Calculated properties

- Ta5In3 intermetallic in Cmmm: PBEsol mean density of states in a window of roughly ±0.2 eV centred on EF 0.561 states/eV per atom, Hill shear modulus 67.63 GPa, Young's modulus (Voigt–Reuss–Hill average) 178.6 GPa, Hill-averaged Poisson ratio 0.321, longitudinal wave velocity of the polycrystalline aggregate 4.283 km/s, S-wave velocity of the polycrystalline material 2.201 km/s